When the band of the symmetric C-H stretch of CH3 bonded to Si (3 modes per cell) at the reacting site before the step O-SiMe3* + InMe3 → O-InMe2* + SiMe4 (earlier: SiMe3(NMe2) binds at O-H and loses NMe2 as HNMe2) on (101) surface of α-cristobalite SiO₂ with 4.9 Q³ silanols/nm² (1.6 nm² cell) is calculated with DFT (PBEsol) (remark: such values missed their lab check in r2SCAN+rVV10), the harmonic wavenumber (intensity-weighted mean) is 2945 cm-1.